ZnHg3MgTe5 (space group R3m), (11-20) face, 4.5 Å thick layer by r²SCAN -> VBM depth below vacuum 5.5 eV
VCsSSe2 (space group P-1), (010) face, 6.6 Å thick layer by GGA-PBEsol -> VBM depth below vacuum 4.0 eV
ScSbO4 (space group P2_1/c), (001) face, 7.9 Å thick layer by r²SCAN -> VBM depth below vacuum 7.0 eV
Ga3InTeSe3 (space group Cm), nanosheet, 2-layer by HISS (remark: doubtful) -> VBM depth below vacuum 6.1 eV
BeCd2SeTe2 (space group Imm2), (010) surface, 8.5 Å film by r²SCAN -> VBM depth below vacuum 5.3 eV
MgCaSrP2, (110)-oriented film, approximately 8 Å thick, indexed in the ordered unit cell, with Ba on the outermost Ca sites by r²SCAN -> VBM depth below vacuum 2.3 eV
TiSiC2 (space group P3m1), (11-20) face, 6.5 Å thick layer by WC -> VBM depth below vacuum 3.9 eV
Cu2TlKCl4 (space group I222), (010) face, 7.4 Å thick layer by r²SCAN (remark: doubtful: the cells may differ in a second way, such as a distortion that only some of them made, so their differences needn't come from the stated change) -> VBM depth below vacuum 6.1 eV
Be2RaP2 (space group I4/mmm), (100) face, 9.4 Å thick layer by r2SCAN+D3(BJ)-ATM -> VBM depth below vacuum 3.9 eV
mercury selenide (HgSe) (space group Pmn2_1), (100) face, 3.9 Å thick layer by GGA-PBEsol -> VBM depth below vacuum 5.0 eV [lab value: HgSe (F-43m): ionisation energy 5.8 eV (photoelectric threshold)]
SnPb4SSe4 (space group C2/m), (010) face, 8.5 Å thick layer by GGA-PBEsol -> VBM depth below vacuum 4.5 eV
CrPdO4 (space group I4_1md), (110) face, 8.9 Å thick layer by HSE -> VBM depth below vacuum 7.8 eV
Sb6S2Se2Te5 (space group C2/m), nanosheet, 1 monolayer by HSE06+D3(BJ) (remark: doubtful: this k-mesh is coarse for a metal) -> VBM depth below vacuum 5.3 eV
HgPF6Br (space group P1), sheet, 1 layer by HSE12+SOC (remark: doubtful) -> VBM depth below vacuum 11.3 eV
RhAsTe, (001)-oriented film, around 12 Å in thickness by HSE -> VBM depth below vacuum 5.1 eV
CuC2NH2Br, sheet by HISS -> VBM depth below vacuum 5.6 eV
lithium orthotantalate (Li3TaO4) (space group C2/m), (010) face, 7.6 Å thick layer by HSE -> VBM depth below vacuum 7.9 eV
RaGa2Br6 (space group R3), sheet, 2 layers by r2SCAN+D3(BJ) (remark: doubtful) -> VBM depth below vacuum 7.0 eV
OsBaF6 (space group R-3m), (11-20) face, 11.3 Å thick layer by r²SCAN -> VBM depth below vacuum 5.5 eV
BaTlAs (space group P3m1), (11-20) surface, 6.9 Å film by r2SCAN+D4 -> VBM depth below vacuum 3.4 eV
InTlF3 (space group C2/m), (110) face, 12.5 Å thick layer by GGA-PBEsol -> VBM depth below vacuum 5.9 eV
Li2Ba2SbBi (space group P-6m2), (11-20) surface, 7.4 Å film by HSE -> VBM depth below vacuum 3.6 eV
copper(II) tetracyanoborate (CuB2C8N8) (space group C2/m), nanosheet, 2-layer by SOGGA -> VBM depth below vacuum 8.8 eV
ScSe2 (space group C2/m), (001) face, 5.2 Å thick layer by HISS -> VBM depth below vacuum 6.2 eV
PbO2 (space group C2/m), (110) surface, 8.8 Å film by HSE -> VBM depth below vacuum 7.8 eV
CdZnGe2O6 (space group C2/c), (001) surface, 10.6 Å film by HSE -> VBM depth below vacuum 7.9 eV
Th2N2Se (space group P-3m1), (11-20) face, 4.0 Å thick layer by r2SCAN+SOC -> VBM depth below vacuum 4.2 eV
KRb2OCl (space group Cmcm), (110) face, 3.9 Å thick layer by GGA-PBEsol -> VBM depth below vacuum 2.0 eV
AlSrSiH (space group P3m1), (11-20) face, 12.6 Å thick layer by r²SCAN -> VBM depth below vacuum 4.2 eV
germanium ditelluride (GeTe2) (space group I-42d), (110) face, 20.5 Å thick layer by LDA -> VBM depth below vacuum 5.0 eV
RbCs2AsF6 (space group Fm-3m), (110) face, 6.6 Å thick layer by GGA-PBEsol -> VBM depth below vacuum 5.0 eV
Al3GaAs2Sb2 (space group P3m1), (11-20) face, 6.3 Å thick layer by HSE -> VBM depth below vacuum 5.5 eV